{"formula": "Ca1 In2 La1 Ni4", "sg": "Pmm2, No. 25", "xc": "r²SCAN", "stiffness coefficient c44 [GPa]": 11.5, "stiffness coefficient c55 [GPa]": 43.5, "stiffness coefficient c66 [GPa]": 67.5}
{"formula": "In1 Mg2 Nb1 O6", "sg": "R3, No. 146", "xc": "r²SCAN", "stiffness coefficient c11 [GPa]": 293, "stiffness coefficient c12 [GPa]": 126, "stiffness coefficient c13 [GPa]": 96.5, "stiffness coefficient c33 [GPa]": 263, "stiffness coefficient c44 [GPa]": 77.6, "stiffness coefficient c14 [GPa]": 10.4}